First-principles data

WSSe [P-3m1], sheet, 4 layers / HSE06@PBE / electron affinity 4.64 eV
ThCoSi3 [I4mm], (100) surface, 6.2 Å film / r2SCAN+rVV10 / density of states within about 0.2 eV of the Fermi level 0.543 states/eV per atom
GeSiO4 [P-421m] / PET-OMAD-S (machine-learned potential) / volume 8.6 Å³ per atom
BaAlSi (barium aluminum silicide) [#187], (11-20) surface plane, 6.4 Å film / LDA (remark: doubtful: it includes the strain energy of another functional's geometry) / surface energy 0.97 J/m²
SnGeSe2 [P21/m], sheet, 1 layer / HSE06@PBE / ionization potential 5.02 eV
B3 aluminum antimonide, (110) surface plane, 4.4 Å film / HSE06@PBE / calculated band gap 2.06 eV [experiment: bulk AlSb (zincblende, F-43m): band gap 1.58 eV (300 K)]
YInGeSiO7 [P1] / PBE / mean electron effective mass 0.40 electron masses
Mg4AgAu3 [Im-3m] / PET-MAD-S 1.6 (machine-learned potential) / bulk modulus 78 GPa
NiAs-type magnesium telluride, (10-10) surface plane, 14.7 Å film / PBE / calculated band gap 1.27 eV [experiment: bulk MgTe (phase not stated): band gap 3.5 eV (approximate)]
PdAu4Cu3Sn4 [C2/m], neutral Sn-on-Cu antisite (site 1 of 3), 36-atom cell / r2SCAN / density of states within about 0.4 eV of the Fermi level 0.311 states/eV per atom
NbWS3Te [#156], Ta substituting for Nb, 1 in 4 / PBE+D3(BJ) (remark: doubtful) / density of states within about 0.4 eV of the Fermi level 0.472 states/eV per atom
Na2PtH6 (sodium platinum hydride) [#225], (110) surface plane, 7.7 Å film / PBEsol / electron affinity 2.54 eV
intermetallic Fe2Pt3Co3 [#115], neutral vacant Co site (next to 4 Co, 4 Fe and 4 Pt), 32-atom cell / PBE / density of states within about 0.4 eV of the Fermi level 0.952 states/eV per atom / spin polarisation near the Fermi level -49.54 % / net spin moment of the cell 47.22 μB / largest spin moment on one atom 3.006 μB
HfTiO4 [I-4m2] / WC / calculated widest gap near the Fermi level 2.166 eV / calculated gap between filled and empty levels 2.166 eV [experiment: HfTiO4 (orthorhombic, Pbcn): optical gap 3.42 eV (film, as deposited, indirect allowed transition, XPS Hf:Ti 0.48:0.52, optical absorption)]
TiIrSi2 [P21/m], (010) surface, 8.0 Å film / PBE / density of states within about 0.2 eV of the Fermi level 0.624 states/eV per atom
YbZrSi2 [Amm2], (010) surface, 6.1 Å film / PBE / density of states within about 0.2 eV of the Fermi level 0.832 states/eV per atom